Relaxed structures from a DFT study of a neutral Te atom on Si's site in H-covered Si(001)-2×1, strained by −3.0% in its plane

They can include metastable forms and reference structures, such as a clean host or a free molecule. Learned potentials proposed many of the starting structures, and made any amorphous part.

A slab (H48Si223Te), relaxed in r2SCAN+rVV10 with the first 64 atoms held:
272
Lattice="14.9135 0 0 0 14.9135 0 0 0 32.5" pbc="T T F"
H 1.111 1.864 6
H 2.618 1.864 6
H 4.839 1.864 6
H 6.346 1.864 6
H 8.568 1.864 6
H 10.074 1.864 6
H 12.296 1.864 6
H 13.803 1.864 6
H 1.111 5.593 6
H 2.618 5.593 6
H 4.839 5.593 6
H 6.346 5.593 6
H 8.568 5.593 6
H 10.074 5.593 6
H 12.296 5.593 6
H 13.803 5.593 6
H 1.111 9.321 6
H 2.618 9.321 6
H 4.839 9.321 6
H 6.346 9.321 6
H 8.568 9.321 6
H 10.074 9.321 6
H 12.296 9.321 6
H 13.803 9.321 6
H 1.111 13.049 6
H 2.618 13.049 6
H 4.839 13.049 6
H 6.346 13.049 6
H 8.568 13.049 6
H 10.074 13.049 6
H 12.296 13.049 6
H 13.803 13.049 6
Si 0 1.864 6.993
Si 3.728 1.864 6.993
Si 7.457 1.864 6.993
Si 11.185 1.864 6.993
Si 0 5.593 6.993
Si 3.728 5.593 6.993
Si 7.457 5.593 6.993
Si 11.185 5.593 6.993
Si 0 9.321 6.993
Si 3.728 9.321 6.993
Si 7.457 9.321 6.993
Si 11.185 9.321 6.993
Si 0 13.049 6.993
Si 3.728 13.049 6.993
Si 7.457 13.049 6.993
Si 11.185 13.049 6.993
Si 0 0 8.38
Si 3.728 0 8.38
Si 7.457 0 8.38
Si 11.185 0 8.38
Si 0 3.728 8.38
Si 3.728 3.728 8.38
Si 7.457 3.728 8.38
Si 11.185 3.728 8.38
Si 0 7.457 8.38
Si 3.728 7.457 8.38
Si 7.457 7.457 8.38
Si 11.185 7.457 8.38
Si 0 11.185 8.38
Si 3.728 11.185 8.38
Si 7.457 11.185 8.38
Si 11.185 11.185 8.38
Si 1.864 0 9.764
Si 5.593 0 9.768
Si 9.322 0 9.764
Si 13.049 0 9.762
Si 1.864 3.728 9.766
Si 5.593 3.727 9.771
Si 9.321 3.727 9.766
Si 13.049 3.728 9.771
Si 1.864 7.457 9.766
Si 5.593 7.457 9.771
Si 9.321 7.457 9.766
Si 13.049 7.457 9.77
Si 1.864 11.186 9.766
Si 5.593 11.187 9.77
Si 9.321 11.186 9.766
Si 13.049 11.185 9.771
Si 1.863 1.863 11.152
Si 5.593 1.862 11.161
Si 9.323 1.862 11.152
Si 13.05 1.859 11.155
Si 1.863 5.592 11.153
Si 5.593 5.592 11.162
Si 9.322 5.592 11.152
Si 13.049 5.593 11.163
Si 1.863 9.321 11.152
Si 5.592 9.322 11.162
Si 9.322 9.321 11.153
Si 13.05 9.32 11.163
Si 1.863 13.052 11.152
Si 5.592 13.052 11.161
Si 9.322 13.05 11.152
Si 13.048 13.055 11.155
Si 0.001 1.859 12.543
Si 3.723 1.86 12.545
Si 7.463 1.86 12.546
Si 11.185 1.857 12.543
Si 0.005 5.593 12.548
Si 3.723 5.591 12.545
Si 7.463 5.591 12.546
Si 11.179 5.592 12.548
Si 0.006 9.321 12.548
Si 3.722 9.322 12.546
Si 7.462 9.322 12.545
Si 11.18 9.32 12.548
Si 0 13.057 12.542
Si 3.722 13.053 12.546
Si 7.462 13.054 12.545
Si 11.184 13.055 12.543
Si 0.012 0 13.94
Si 3.719 0 13.941
Si 7.467 -0.001 13.941
Si 11.174 0 13.941
Si 0.004 3.722 13.928
Si 3.718 3.724 13.93
Si 7.47 3.724 13.931
Si 11.184 3.721 13.927
Si 0.012 7.457 13.94
Si 3.716 7.457 13.932
Si 7.469 7.457 13.932
Si 11.174 7.456 13.94
Si 0.001 11.193 13.926
Si 3.715 11.19 13.93
Si 7.468 11.19 13.929
Si 11.182 11.191 13.928
Si 5.593 0 15.312
Si 13.05 0 15.309
Si 1.858 3.715 15.33
Si 5.594 3.717 15.297
Si 9.331 3.713 15.331
Si 13.05 3.728 15.308
Si 5.593 7.456 15.299
Si 13.05 7.456 15.312
Si 1.853 11.201 15.329
Si 5.591 11.196 15.296
Si 9.327 11.198 15.33
Si 13.049 11.185 15.308
Si 1.867 0.001 15.352
Si 9.319 -0.001 15.353
Si 1.868 7.457 15.35
Si 9.317 7.456 15.35
Si 5.594 1.865 16.698
Si 13.05 1.865 16.692
Si 1.851 5.577 16.73
Si 5.593 5.584 16.672
Si 9.339 5.574 16.729
Si 13.051 5.592 16.696
Si 1.845 9.34 16.727
Si 5.592 9.329 16.671
Si 9.334 9.336 16.73
Si 13.048 9.321 16.696
Si 5.592 13.048 16.698
Si 13.049 13.048 16.692
Si 1.87 1.868 16.752
Si 9.317 1.863 16.752
Si 1.868 13.05 16.751
Si 9.316 13.045 16.751
Si 3.763 1.868 18.122
Si 7.425 1.86 18.121
Si 11.213 1.865 18.11
Si 14.888 1.866 18.109
Si 3.751 5.542 18.07
Si 7.438 5.533 18.066
Si 11.213 5.589 18.115
Si 14.89 5.592 18.115
Si 11.209 9.32 18.115
Si 14.886 9.322 18.114
Si 3.746 9.382 18.062
Si 7.434 9.371 18.07
Si 7.423 13.046 18.121
Si 11.212 13.045 18.108
Si 14.886 13.047 18.109
Si 3.76 13.054 18.12
Si 3.56 7.466 19.298
Si 7.623 7.45 19.304
Si 3.78 0.004 19.516
Si 14.876 0 19.495
Si 3.779 3.727 19.522
Si 7.41 3.721 19.519
Si 11.23 3.727 19.505
Si 14.872 3.729 19.503
Si 11.23 7.454 19.505
Si 14.869 7.458 19.505
Si 3.776 11.192 19.517
Si 7.409 11.186 19.521
Si 11.229 11.183 19.503
Si 14.869 11.185 19.504
Si 7.406 14.909 19.516
Si 11.224 14.912 19.495
Si 1.865 0.002 20.809
Si 1.863 3.729 20.815
Si 9.324 3.725 20.816
Si 1.847 7.46 20.836
Si 9.339 7.45 20.838
Si 1.862 11.187 20.814
Si 9.324 11.183 20.815
Si 9.321 14.91 20.809
Si 5.593 -0.001 21.005
Si 5.596 3.712 21.01
Si 13.051 3.727 20.977
Te 5.591 7.45 21.033
Si 13.05 7.455 20.977
Si 5.591 11.198 21.006
Si 13.049 11.184 20.976
Si 13.05 14.912 20.957
Si 1.865 1.864 22.174
Si 9.324 1.859 22.173
Si 1.874 5.586 22.186
Si 9.316 5.578 22.192
Si 1.871 9.332 22.189
Si 9.315 9.325 22.186
Si 9.322 13.047 22.173
Si 1.863 13.052 22.172
Si 5.596 1.862 22.442
Si 13.051 1.853 22.38
Si 13.052 5.593 22.392
Si 13.049 9.318 22.392
Si 5.591 13.047 22.439
Si 13.049 13.056 22.381
Si 5.597 5.359 22.67
Si 5.593 9.543 22.659
Si 0.08 1.858 23.669
Si 3.622 1.87 23.702
Si 7.569 1.866 23.703
Si 11.109 1.851 23.668
Si 0.086 5.593 23.683
Si 11.107 5.584 23.687
Si 0.082 9.325 23.686
Si 11.102 9.317 23.684
Si 3.619 13.044 23.701
Si 7.564 13.04 23.701
Si 0.079 13.058 23.668
Si 11.106 13.052 23.669
Si 3.582 5.573 23.775
Si 7.61 5.567 23.781
Si 3.58 9.34 23.775
Si 7.606 9.334 23.772
Si 0.649 0.001 24.946
Si 10.538 14.908 24.946
Si 3.041 0 24.956
Si 0.604 3.716 24.96
Si 2.99 3.695 25.005
Si 8.203 3.689 25.01
Si 10.589 3.706 24.963
Si 0.625 7.459 24.967
Si 3.017 7.457 25.014
Si 8.172 7.453 25.015
Si 10.564 7.452 24.968
Si 0.603 11.202 24.96
Si 2.989 11.219 25.005
Si 8.194 11.213 25.002
Si 10.58 11.194 24.959
Si 8.146 14.909 24.956
H 0.054 0.003 26.315
H 11.217 3.7 26.317
H 14.89 3.717 26.315
H 0.011 7.459 26.328
H 11.178 7.454 26.328
H 11.205 11.193 26.315
H 14.892 11.208 26.316
H 3.616 14.91 26.333
H 7.571 14.911 26.334
H 11.133 14.906 26.315
H 3.569 3.69 26.38
H 7.623 3.684 26.384
H 3.589 7.457 26.392
H 7.6 7.457 26.393
H 3.57 11.222 26.38
H 7.614 11.218 26.377

A slab (H48Si223Te), relaxed in r2SCAN+rVV10 with the first 64 atoms held:
272
Lattice="14.9135 0 0 0 14.9135 0 0 0 32.5" pbc="T T F"
H 1.111 1.864 6
H 2.618 1.864 6
H 4.839 1.864 6
H 6.346 1.864 6
H 8.568 1.864 6
H 10.074 1.864 6
H 12.296 1.864 6
H 13.803 1.864 6
H 1.111 5.593 6
H 2.618 5.593 6
H 4.839 5.593 6
H 6.346 5.593 6
H 8.568 5.593 6
H 10.074 5.593 6
H 12.296 5.593 6
H 13.803 5.593 6
H 1.111 9.321 6
H 2.618 9.321 6
H 4.839 9.321 6
H 6.346 9.321 6
H 8.568 9.321 6
H 10.074 9.321 6
H 12.296 9.321 6
H 13.803 9.321 6
H 1.111 13.049 6
H 2.618 13.049 6
H 4.839 13.049 6
H 6.346 13.049 6
H 8.568 13.049 6
H 10.074 13.049 6
H 12.296 13.049 6
H 13.803 13.049 6
Si 0 1.864 6.993
Si 3.728 1.864 6.993
Si 7.457 1.864 6.993
Si 11.185 1.864 6.993
Si 0 5.593 6.993
Si 3.728 5.593 6.993
Si 7.457 5.593 6.993
Si 11.185 5.593 6.993
Si 0 9.321 6.993
Si 3.728 9.321 6.993
Si 7.457 9.321 6.993
Si 11.185 9.321 6.993
Si 0 13.049 6.993
Si 3.728 13.049 6.993
Si 7.457 13.049 6.993
Si 11.185 13.049 6.993
Si 0 0 8.38
Si 3.728 0 8.38
Si 7.457 0 8.38
Si 11.185 0 8.38
Si 0 3.728 8.38
Si 3.728 3.728 8.38
Si 7.457 3.728 8.38
Si 11.185 3.728 8.38
Si 0 7.457 8.38
Si 3.728 7.457 8.38
Si 7.457 7.457 8.38
Si 11.185 7.457 8.38
Si 0 11.185 8.38
Si 3.728 11.185 8.38
Si 7.457 11.185 8.38
Si 11.185 11.185 8.38
Si 1.864 0 9.764
Si 5.593 0 9.768
Si 9.322 -0.001 9.764
Si 13.048 0.004 9.763
Si 1.864 3.726 9.766
Si 5.593 3.726 9.771
Si 9.321 3.726 9.766
Si 13.049 3.729 9.771
Si 1.864 7.456 9.766
Si 5.593 7.455 9.771
Si 9.321 7.455 9.766
Si 13.049 7.457 9.77
Si 1.864 11.186 9.766
Si 5.593 11.186 9.77
Si 9.322 11.184 9.766
Si 13.049 11.187 9.771
Si 1.865 1.862 11.153
Si 5.594 1.861 11.162
Si 9.323 1.862 11.153
Si 13.049 1.862 11.159
Si 1.864 5.591 11.153
Si 5.593 5.59 11.162
Si 9.323 5.59 11.152
Si 13.05 5.593 11.163
Si 1.864 9.32 11.152
Si 5.593 9.32 11.161
Si 9.323 9.319 11.153
Si 13.049 9.32 11.161
Si 9.323 13.05 11.152
Si 1.863 13.051 11.152
Si 5.593 13.051 11.16
Si 13.047 13.059 11.153
Si 0.003 1.859 12.544
Si 3.725 1.859 12.547
Si 7.464 1.859 12.547
Si 11.182 1.859 12.546
Si 0.006 5.591 12.548
Si 3.723 5.588 12.546
Si 7.464 5.587 12.545
Si 11.18 5.589 12.549
Si 0.005 9.32 12.546
Si 3.723 9.319 12.545
Si 7.463 9.319 12.544
Si 11.181 9.318 12.548
Si 3.723 13.053 12.545
Si 7.464 13.053 12.544
Si 11.183 13.055 12.544
Si 14.911 13.061 12.538
Si 0.015 0.002 13.942
Si 3.722 -0.001 13.942
Si 11.175 0 13.943
Si 0.007 3.721 13.931
Si 3.72 3.723 13.934
Si 7.471 3.722 13.934
Si 11.18 3.722 13.935
Si 0.012 7.455 13.937
Si 3.717 7.454 13.932
Si 7.469 7.453 13.931
Si 11.176 7.453 13.94
Si 3.716 11.188 13.927
Si 7.469 11.187 13.926
Si 11.183 11.19 13.926
Si 14.909 11.197 13.916
Si 7.469 14.911 13.941
Si 1.861 3.715 15.336
Si 5.597 3.716 15.303
Si 9.326 3.713 15.343
Si 13.052 3.72 15.309
Si 5.594 7.449 15.299
Si 9.318 7.449 15.348
Si 13.052 7.448 15.311
Si 1.867 7.454 15.347
Si 1.847 11.206 15.313
Si 5.594 11.194 15.292
Si 9.328 11.194 15.326
Si 13.049 11.177 15.306
Si 5.597 14.912 15.314
Si 13.052 14.908 15.31
Si 1.871 0.003 15.354
Si 9.321 14.912 15.356
Si 5.6 1.862 16.703
Si 13.056 1.857 16.696
Si 1.855 5.577 16.735
Si 5.598 5.582 16.681
Si 9.335 5.576 16.741
Si 13.054 5.582 16.696
Si 1.837 9.347 16.705
Si 5.596 9.326 16.663
Si 9.336 9.329 16.722
Si 13.049 9.311 16.694
Si 1.872 13.047 16.744
Si 5.597 13.044 16.695
Si 9.32 13.04 16.747
Si 13.054 13.04 16.689
Si 1.879 1.867 16.76
Si 9.32 1.86 16.761
Si 3.735 9.395 18.033
Si 3.775 1.873 18.132
Si 7.427 1.861 18.132
Si 11.219 1.851 18.114
Si 14.895 1.855 18.113
Si 3.753 5.543 18.076
Si 7.435 5.535 18.089
Si 11.218 5.571 18.116
Si 14.891 5.576 18.115
Si 11.21 9.303 18.112
Si 14.889 9.307 18.108
Si 7.437 9.363 18.066
Si 7.429 13.045 18.118
Si 11.216 13.032 18.104
Si 14.893 13.035 18.103
Si 3.763 13.058 18.115
Si 3.559 7.493 19.271
Si 7.602 7.463 19.336
Si 3.79 0.002 19.518
Si 3.799 3.733 19.538
Si 7.414 3.719 19.541
Si 11.237 3.712 19.511
Si 14.884 3.715 19.509
Si 11.23 7.435 19.503
Si 14.871 7.44 19.502
Si 3.776 11.19 19.502
Si 7.422 11.18 19.51
Si 11.236 11.167 19.497
Si 14.876 11.17 19.494
Si 7.413 14.904 19.519
Si 11.231 14.894 19.495
Si 14.884 14.896 19.493
Si 1.877 3.712 20.822
Si 9.335 3.704 20.829
Si 1.856 7.434 20.82
Si 9.342 7.419 20.846
Si 1.869 11.169 20.803
Si 9.333 11.162 20.808
Si 1.874 14.901 20.809
Si 9.33 14.893 20.811
Si 5.608 3.684 21.046
Si 13.062 3.706 20.979
Te 5.572 7.342 21.014
Si 13.052 7.436 20.972
Si 5.597 11.162 20.979
Si 13.058 11.162 20.968
Si 5.603 14.892 21.011
Si 13.059 14.882 20.954
Si 1.877 1.845 22.179
Si 9.336 1.836 22.185
Si 9.326 5.55 22.214
Si 1.904 5.568 22.192
Si 1.881 9.305 22.166
Si 9.333 9.3 22.175
Si 1.872 13.031 22.163
Si 9.33 13.024 22.167
Si 13.063 1.822 22.371
Si 13.066 5.574 22.39
Si 13.061 9.298 22.386
Si 5.6 13.013 22.421
Si 13.059 13.025 22.381
Si 5.609 1.832 22.468
Si 5.611 9.441 22.568
Si 5.628 5.267 22.77
Si 0.085 1.826 23.666
Si 3.627 1.842 23.718
Si 7.589 1.838 23.726
Si 11.13 1.814 23.668
Si 0.103 5.569 23.678
Si 11.13 5.553 23.697
Si 0.1 9.294 23.67
Si 3.605 9.286 23.732
Si 7.609 9.277 23.739
Si 11.115 9.289 23.678
Si 0.094 13.025 23.666
Si 3.634 13.017 23.685
Si 7.568 13.011 23.689
Si 11.112 13.017 23.666
Si 3.595 5.522 23.808
Si 7.641 5.511 23.833
Si 0.646 11.163 24.943
Si 10.562 11.158 24.948
Si 0.656 14.882 24.944
Si 10.554 14.871 24.947
Si 8.265 3.639 25.05
Si 0.585 3.685 24.961
Si 2.966 3.654 25.029
Si 10.645 3.665 24.975
Si 0.644 7.434 24.96
Si 3.035 7.429 25.01
Si 8.193 7.425 25.023
Si 10.585 7.426 24.968
Si 3.036 11.171 24.969
Si 8.171 11.166 24.973
Si 3.048 14.876 24.955
Si 8.162 14.868 24.959
H 11.304 3.656 26.315
H 14.845 3.695 26.303
H 11.203 7.45 26.327
H 0.028 7.452 26.32
H 0.045 11.163 26.309
H 3.618 11.169 26.343
H 7.591 11.168 26.348
H 11.164 11.16 26.314
H 0.061 14.881 26.312
H 3.622 14.865 26.333
H 7.589 14.862 26.338
H 11.151 14.864 26.314
H 3.537 3.644 26.408
H 7.693 3.624 26.428
H 3.605 7.469 26.388
H 7.628 7.471 26.403

A slab (H48Si223Te), relaxed in r2SCAN+rVV10 with the first 64 atoms held:
272
Lattice="14.9135 0 0 0 14.9135 0 0 0 32.5" pbc="T T F"
H 1.111 1.864 6
H 2.618 1.864 6
H 4.839 1.864 6
H 6.346 1.864 6
H 8.568 1.864 6
H 10.074 1.864 6
H 12.296 1.864 6
H 13.803 1.864 6
H 1.111 5.593 6
H 2.618 5.593 6
H 4.839 5.593 6
H 6.346 5.593 6
H 8.568 5.593 6
H 10.074 5.593 6
H 12.296 5.593 6
H 13.803 5.593 6
H 1.111 9.321 6
H 2.618 9.321 6
H 4.839 9.321 6
H 6.346 9.321 6
H 8.568 9.321 6
H 10.074 9.321 6
H 12.296 9.321 6
H 13.803 9.321 6
H 1.111 13.049 6
H 2.618 13.049 6
H 4.839 13.049 6
H 6.346 13.049 6
H 8.568 13.049 6
H 10.074 13.049 6
H 12.296 13.049 6
H 13.803 13.049 6
Si 0 1.864 6.993
Si 3.728 1.864 6.993
Si 7.457 1.864 6.993
Si 11.185 1.864 6.993
Si 0 5.593 6.993
Si 3.728 5.593 6.993
Si 7.457 5.593 6.993
Si 11.185 5.593 6.993
Si 0 9.321 6.993
Si 3.728 9.321 6.993
Si 7.457 9.321 6.993
Si 11.185 9.321 6.993
Si 0 13.049 6.993
Si 3.728 13.049 6.993
Si 7.457 13.049 6.993
Si 11.185 13.049 6.993
Si 0 0 8.38
Si 3.728 0 8.38
Si 7.457 0 8.38
Si 11.185 0 8.38
Si 0 3.728 8.38
Si 3.728 3.728 8.38
Si 7.457 3.728 8.38
Si 11.185 3.728 8.38
Si 0 7.457 8.38
Si 3.728 7.457 8.38
Si 7.457 7.457 8.38
Si 11.185 7.457 8.38
Si 0 11.185 8.38
Si 3.728 11.185 8.38
Si 7.457 11.185 8.38
Si 11.185 11.185 8.38
Si 1.864 0 9.759
Si 5.592 0.001 9.769
Si 9.321 0 9.763
Si 13.05 -0.001 9.769
Si 1.864 3.729 9.765
Si 5.592 3.729 9.771
Si 9.321 3.728 9.765
Si 13.05 3.727 9.771
Si 1.864 7.457 9.764
Si 5.592 7.457 9.771
Si 9.321 7.457 9.765
Si 13.049 7.457 9.771
Si 1.864 11.185 9.765
Si 5.592 11.186 9.771
Si 9.321 11.187 9.765
Si 13.05 11.186 9.771
Si 1.866 1.861 11.146
Si 1.863 13.053 11.146
Si 5.592 1.864 11.162
Si 9.321 1.863 11.151
Si 13.051 1.862 11.162
Si 1.864 5.594 11.151
Si 5.591 5.593 11.163
Si 9.321 5.593 11.152
Si 13.05 5.592 11.163
Si 1.864 9.321 11.152
Si 5.591 9.322 11.163
Si 9.32 9.322 11.152
Si 13.05 9.321 11.163
Si 13.049 13.05 11.163
Si 5.59 13.052 11.162
Si 9.32 13.052 11.152
Si 0.011 1.86 12.543
Si 3.719 1.862 12.544
Si 7.463 1.864 12.546
Si 11.181 1.86 12.545
Si 0.007 5.594 12.547
Si 3.72 5.595 12.548
Si 7.463 5.594 12.546
Si 11.179 5.591 12.545
Si 0.007 9.321 12.547
Si 3.721 9.322 12.548
Si 7.462 9.324 12.546
Si 11.178 9.322 12.546
Si 0.009 13.054 12.544
Si 3.718 13.054 12.544
Si 7.461 13.054 12.546
Si 11.177 13.051 12.546
Si 0.011 0 13.938
Si 3.715 0.001 13.937
Si 7.466 0.002 13.938
Si 11.173 -0.001 13.937
Si 0.022 3.724 13.926
Si 3.712 3.726 13.93
Si 7.468 3.728 13.931
Si 11.178 3.724 13.929
Si 0.011 7.458 13.938
Si 3.715 7.458 13.939
Si 7.465 7.459 13.933
Si 11.175 7.456 13.932
Si 0.016 11.191 13.929
Si 3.707 11.191 13.93
Si 7.463 11.19 13.931
Si 11.171 11.187 13.932
Si 1.863 0.002 15.35
Si 5.59 0.003 15.305
Si 9.319 0.001 15.347
Si 13.048 -0.001 15.305
Si 1.866 3.729 15.35
Si 5.588 3.722 15.291
Si 9.324 3.722 15.338
Si 13.06 3.716 15.286
Si 5.593 7.46 15.306
Si 9.32 7.458 15.342
Si 13.047 7.458 15.305
Si 5.583 11.2 15.292
Si 9.316 11.192 15.343
Si 13.052 11.197 15.29
Si 1.863 7.459 15.355
Si 1.861 11.189 15.351
Si 5.589 1.868 16.688
Si 9.32 1.867 16.749
Si 13.052 1.864 16.687
Si 5.577 5.586 16.675
Si 9.323 5.589 16.736
Si 13.071 5.579 16.668
Si 5.569 9.336 16.673
Si 9.315 9.324 16.741
Si 13.063 9.334 16.673
Si 13.047 13.049 16.69
Si 5.585 13.054 16.69
Si 1.863 1.866 16.75
Si 1.867 5.593 16.754
Si 1.859 9.326 16.754
Si 9.316 13.05 16.751
Si 1.86 13.052 16.752
Si 3.758 1.87 18.112
Si 7.424 1.863 18.107
Si 11.217 1.863 18.105
Si 14.882 1.863 18.112
Si 11.229 5.545 18.069
Si 3.762 5.599 18.118
Si 7.421 5.551 18.077
Si 14.884 5.588 18.114
Si 3.754 9.335 18.116
Si 14.877 9.325 18.116
Si 7.411 9.368 18.077
Si 11.221 9.368 18.076
Si 3.754 13.058 18.114
Si 7.42 13.055 18.109
Si 11.21 13.053 18.111
Si 14.878 13.051 18.113
Si 7.16 7.458 19.345
Si 11.49 7.452 19.327
Si 3.77 0.008 19.506
Si 7.404 0.003 19.504
Si 11.231 0.003 19.502
Si 14.864 0.001 19.505
Si 3.769 3.734 19.504
Si 7.395 3.721 19.505
Si 11.246 3.722 19.502
Si 14.872 3.726 19.504
Si 3.763 7.469 19.503
Si 14.874 7.455 19.5
Si 3.763 11.196 19.509
Si 7.388 11.195 19.507
Si 11.236 11.195 19.51
Si 14.864 11.188 19.506
Si 1.86 0.005 20.809
Si 9.317 0.011 20.799
Si 1.863 3.731 20.813
Si 9.321 3.701 20.778
Si 1.86 7.462 20.822
Te 9.323 7.479 20.802
Si 1.856 11.193 20.815
Si 9.31 11.231 20.787
Si 5.587 0.007 20.984
Si 13.046 0.005 20.982
Si 5.582 3.729 20.987
Si 13.057 3.726 20.986
Si 5.548 7.47 21.026
Si 13.088 7.459 21.021
Si 5.577 11.199 20.992
Si 13.05 11.196 20.989
Si 1.862 1.867 22.171
Si 9.32 1.866 22.177
Si 1.863 5.594 22.173
Si 1.852 9.329 22.175
Si 1.856 13.057 22.173
Si 9.314 13.07 22.178
Si 9.319 5.4 22.321
Si 5.585 1.868 22.409
Si 13.051 1.866 22.408
Si 5.572 5.587 22.415
Si 13.06 5.582 22.418
Si 5.569 9.347 22.428
Si 13.053 9.339 22.419
Si 9.298 9.551 22.352
Si 5.581 13.062 22.413
Si 13.046 13.058 22.41
Si 0.093 1.87 23.686
Si 3.63 1.866 23.688
Si 7.544 1.879 23.684
Si 11.093 1.87 23.684
Si 0.101 5.596 23.695
Si 3.622 5.594 23.698
Si 7.5 5.596 23.738
Si 11.134 5.585 23.744
Si 0.092 9.331 23.699
Si 3.612 9.331 23.699
Si 0.087 13.06 23.688
Si 3.623 13.055 23.689
Si 7.542 13.065 23.686
Si 11.087 13.055 23.686
Si 11.127 9.344 23.751
Si 7.485 9.358 23.772
Si 0.661 0.009 24.957
Si 3.054 0.005 24.957
Si 8.121 0.016 24.951
Si 10.513 0.008 24.951
Si 0.667 3.729 24.96
Si 3.059 3.725 24.961
Si 8.116 3.723 24.985
Si 10.514 3.713 24.985
Si 0.661 7.463 24.961
Si 3.054 7.461 24.962
Si 8.117 7.468 24.976
Si 10.508 7.462 24.971
Si 0.654 11.201 24.962
Si 3.046 11.197 24.964
Si 8.114 11.232 25.004
Si 10.513 11.218 24.997
H 0.076 0.014 26.33
H 3.638 0.001 26.331
H 7.538 0.018 26.325
H 11.095 0.008 26.325
H 0.078 3.732 26.332
H 3.646 3.722 26.334
H 0.075 7.459 26.335
H 3.638 7.461 26.336
H 0.065 11.203 26.333
H 3.634 11.193 26.336
H 7.534 3.708 26.36
H 11.092 3.69 26.361
H 7.555 7.449 26.359
H 11.075 7.453 26.352
H 11.099 11.24 26.371
H 7.537 11.285 26.381
